Task: estimate the PBE result for CoPt₄Ni₃Si₈ (space group #6) (uniaxial strain ε = +0.8% along [001]).
Answer: density of electronic states g(E) within roughly 0.4 eV on either side of the Fermi level 0.280 states/eV per atom, strain energy 0.463 meV atom⁻¹ and uniaxial normal stress (compression negative) 1.435 GPa

Q: What does PW91 give for Co₃NiSi₈ (space group #47)?
A: The density of electronic states g(E) within roughly 0.4 eV on either side of the Fermi level is 0.276 states/eV per atom.

Task: estimate the GFN1-xTB (tight binding) result for W2TiMoSe8 (space group Pmm2) (+2% biaxial strain in the (010) plane).
Answer: density of electronic states g(E) within roughly 0.4 eV on either side of the Fermi level 0.407 states/eV per atom, strain energy 7.063 meV atom⁻¹ and half-trace of the in-plane stress tensor (compression negative) 2.854 GPa

Q: What does PBEsol give for Hf₂TaNbC₄ (space group #139)?
A: The density of electronic states g(E) within roughly 0.4 eV on either side of the Fermi level is 0.284 states/eV per atom.

Q: What does optB88-vdW give for Ge₂Pb₅C₅ (space group #156) (at 1 GPa)?
A: The density of electronic states g(E) within roughly 0.4 eV on either side of the Fermi level is 0.339 states/eV per atom.

Q: What does PBEsol give for Co₂FeAl (space group #65) (Cmmm atomic arrangement with 50% mixed pairs) (remark: doubtful)?
A: The density of electronic states g(E) within roughly 0.4 eV on either side of the Fermi level is 0.484 states/eV per atom.

Task: estimate the PBE result for Ir₂CoAl₃ (space group #12) (uniaxial strain ε = -2.4% along [010]).
Answer: density of electronic states g(E) within roughly 0.4 eV on either side of the Fermi level 0.303 states/eV per atom, spin polarization P close to the Fermi level 14.55 % and maximum local spin moment 0.283 Bohr magnetons

Q: What does PBEsol give for HfNb₂N₃ (space group #12)?
A: The density of electronic states g(E) within roughly 0.4 eV on either side of the Fermi level is 0.363 states/eV per atom.

Q: What does AM05+SOC give for VMo₂N₃ (space group #187)?
A: The density of electronic states g(E) within roughly 0.4 eV on either side of the Fermi level is 0.486 states/eV per atom.

Task: estimate the PBE result for HfFe (space group #187).
Answer: density of electronic states g(E) within roughly 0.4 eV on either side of the Fermi level 0.957 states/eV per atom and maximum local spin moment 1.452 Bohr magnetons

Task: estimate the PBEsol result for Hf₅CuSn₃ (space group #193) (uniaxial strain ε = -2.4% along [0001]).
Answer: density of electronic states g(E) within roughly 0.4 eV on either side of the Fermi level 0.686 states/eV per atom, strain energy 8.294 meV atom⁻¹ and uniaxial normal stress (compression negative) -5.666 GPa

Task: estimate the TPSS result for MnFe₂Pd₂Ni₇ (space group #25) (uniaxial strain ε = -1.6% along [010]).
Answer: density of electronic states g(E) within roughly 0.4 eV on either side of the Fermi level 0.709 states/eV per atom, spin polarization P close to the Fermi level -46.44 % and maximum local spin moment 3.617 Bohr magnetons

Task: estimate the PBEsol result for ordered NiGe₀.₁₂₅Si₀.₈₇₅ (space group #6) ((100) plane strained biaxially by +3%, remaining dimensions unchanged).
Answer: density of electronic states g(E) within roughly 0.4 eV on either side of the Fermi level 0.314 states/eV per atom, strain energy 23.95 meV atom⁻¹ and half-trace of the in-plane stress tensor (compression negative) 9.678 GPa

Task: estimate the PBEsol result for Sr2CaRu3O9 (space group P4/mmm).
Answer: density of electronic states g(E) within roughly 0.4 eV on either side of the Fermi level 0.568 states/eV per atom, spin polarization P close to the Fermi level 2.96 % and maximum local spin moment 0.891 Bohr magnetons

Q: What does PBEsol give for Zn3Al2Ge3N8 (space group Pm) (-2.4% uniaxial strain along [100])?
A: The density of electronic states g(E) within roughly 0.4 eV on either side of the Fermi level is 0.140 states/eV per atom, the strain energy is 3.536 meV atom⁻¹ and the uniaxial normal stress (compression negative) is -3.859 GPa.

Task: estimate the r2SCAN+rVV10 result for LuAu3Al7 (space group R-3c) (+1% uniaxial strain along [11-20]).
Answer: density of electronic states g(E) within roughly 0.4 eV on either side of the Fermi level 0.179 states/eV per atom